Computed values

CdPbPCl in P3m1; optB88-vdW (remark: doubtful: it includes the strain energy of another functional's geometry); formation energy -0.2 eV per atom
monoclinic Ga$_{2}$AlN$_{3}$ in C2/m, no. 12; r2SCAN+SOC (remark: doubtful: it includes the strain energy of another functional's geometry); formation energy -0.6 eV per atom
rhombohedral TaSiC$_{2}$ in R3m, no. 160; DFT-PBEsol; formation energy 0.1 eV per atom
monoclinic LiAgCS$_{3}$ in Cc, no. 9; MACE-MPA-0 (machine-learned potential); formation energy -0.2 eV per atom
monoclinic PdPt$_{3}$Ge$_{2}$Si$_{2}$ in Pm, no. 6; DFT-PBEsol; formation energy -0.6 eV per atom
monoclinic Ir$_{3}$NiGeSi$_{3}$ in Pm, no. 6; DFT (LDA) (remark: doubtful: it includes the strain energy of another functional's geometry); formation energy -0.6 eV per atom
cubic Ga$_{3}$BIn in Pm$\bar{3}$m, no. 221; DFT-PBE; formation energy 0.4 eV per atom
hexagonal GaBNAs in P$\bar{6}$m2, no. 187; r2SCAN+D4; formation energy 0.1 eV per atom
Ba3Ga3Si2NbO14 in P321; DFT (LDA); formation energy -3.0 eV per atom
rhombohedral ordered GeSb$_{2}$Se$_{1.5}$Te$_{2.5}$ in R3m, no. 160; rev-vdW-DF2; formation energy -0.2 eV per atom
orthorhombic ordered AlP$_{0.75}$As$_{0.25}$ in Amm2, no. 38; PBE+D3(BJ); formation energy -0.6 eV per atom
GeSiO4 in P21/c; DFT-PBEsol; formation energy -2.3 eV per atom
Tl2Ga2SeTe3 in Fmm2; PET-OMat-S (machine-learned potential); formation energy -0.4 eV per atom
WGeO4 in P213; DFT-r2SCAN; formation energy -1.9 eV per atom
rhombohedral ScRuFe$_{2}$O$_{6}$ in R3, no. 146; DFT-PBEsol; formation energy -1.8 eV per atom
monoclinic ordered GaAs$_{0.75}$Sb$_{0.25}$ in Cm, no. 8; r2SCAN+D4; formation energy -0.4 eV per atom